Computed values

Task: estimate the hybrid DFT (HSE06) result for MgPdF6 (space group No. 148).
Answer: theoretical least direct gap 4.22 eV

Task: estimate the the study of doping limits (r2SCAN+rVV10, against HSE06's band edges) result for CdGa4As4S (space group No. 160).
Answer: p-type doping limit above the valence-band top -0.23 eV, n-type doping limit below the conduction-band bottom -0.08 eV and higher doping limit -0.08 eV